{"compound": "Sr2Cu6P5", "space_group": "I4/mmm", "method": "GGA-PBEsol", "density [g/cm³]": 5.93, "energy above competing phases [meV/atom]": 3, "states at Fermi level [per eV per atom]": 0.20}
{"compound": "W2Si", "space_group": "Fddd", "method": "GGA-PBEsol", "density [g/cm³]": 15.32, "energy above competing phases [meV/atom]": 23, "states at Fermi level [per eV per atom]": 0.42}
{"compound": "Mn3Ni", "space_group": "P63/mmc", "method": "r²SCAN", "density [g/cm³]": 7.16, "energy above competing phases [meV/atom]": 23, "cohesive energy [eV/atom]": 3.71, "states at Fermi level [per eV per atom]": 0.43}
{"compound": "Mn3Pd7", "space_group": "C2/m", "method": "r²SCAN", "density [g/cm³]": 10.17, "energy above competing phases [meV/atom]": 8, "cohesive energy [eV/atom]": 4.25, "states at Fermi level [per eV per atom]": 0.51}
{"compound": "Co4Pt3", "space_group": "I4/mmm", "method": "r²SCAN", "density [g/cm³]": 15.13, "energy above competing phases [meV/atom]": 72, "cohesive energy [eV/atom]": 5.20, "states at Fermi level [per eV per atom]": 0.76}
{"compound": "nickeline (NiAs)", "space_group": "P63/mmc", "experimental value": "density 7.776 g/cm³ (niccolite, X-ray density)", "method": "r²SCAN+rVV10", "density [g/cm³]": 7.97, "energy above competing phases [meV/atom]": 6, "cohesive energy [eV/atom]": 4.29, "states at Fermi level [per eV per atom]": 0.46}
{"compound": "Ti5SnSb2", "space_group": "I4/mcm", "method": "r²SCAN", "density [g/cm³]": 6.69, "energy above competing phases [meV/atom]": 0, "cohesive energy [eV/atom]": 4.49, "states at Fermi level [per eV per atom]": 0.88}
{"compound": "C3H6ON2", "space_group": "I41/a", "method": "r²SCAN+rVV10", "density [g/cm³]": 1.55, "energy above competing phases [meV/atom]": 110, "cohesive energy [eV/atom]": 4.48}